## tetragonal KBaMg3P3 in P4/nmm
LAK results
calculated density: 2.91 g/cm3
energy relative to competing phases: 29 meV atom⁻¹

## rhombohedral SiF in R-3m
r2SCAN+rVV10 results
calculated density: 2.11 g/cm3
E_coh per atom: 4.64 eV/atom